DFT results

Calculations on InCdVBr₆ (P312) (constrained to the InMnVBr₆ lattice) with r²SCAN yield an electronic density of states near the Fermi level (within about 0.2 eV) of 0.333 states/eV per atom, a spin polarization P close to the Fermi level of 31.47 % and a maximum local spin moment of 2.428 μB.
Calculations on ordered Mg₀.₂Zn₀.₈ (I4/m) with GGA-PBEsol yield an out-of-plane (c-axis) ρλ product of 7.779 10⁻¹⁶ Ω m².
Calculations on Be₄IrIn (F4̄3m) with HSE yield a calculated minimum direct band gap of 1.320 eV.
With r²SCAN, we obtain for Zr3Ge3N8 (R-3m) a harmonic average of the effective mass of holes over crystal directions of 0.667 mₑ.
With MS-PBEl, we obtain for Mg2Co3As (R-3m) a total magnetic moment per atom of 0.37 Bohr magnetons per atom.
Calculations on Rh2AgZn3 (Cmmm) with GGA-PBEsol (remark: without LO-TO splitting) yield an ω_max(Γ) of 232 1/cm.
With WC, we obtain for Zr4TiGa (P4/mmm) an electronic density of states near the Fermi level (within about 0.2 eV) of 1.173 states/eV per atom.
With GGA-PBEsol, we obtain for LuCuSnS₃ (P2₁/m) a lowest zone-center optical phonon frequency (negative if imaginary) of 35.72 1/cm, a ⟨ε∞⟩ of 10.77 and a mean long-wavelength refractive index of 3.282.